DFT results

ordered Hf0.5Ti0.5O2 (Cm, monoclinic), (010)-plane biaxial strain: +1%
functional: MACE-MPA-0 (machine-learned potential)
atomic volume: 14 Å³/atom

O6Pb2SnTi (P4/mmm, tetragonal)
functional: HSE
computed minimum direct band gap: 3.056 eV

K2S3 (Cmc2_1, orthorhombic)
functional: r²SCAN
hole effective mass (harmonic mean over directions): 2.807 m0

Al2InO6Sc (R3, rhombohedral)
functional: RPBE
atomic volume: 10 Å³/atom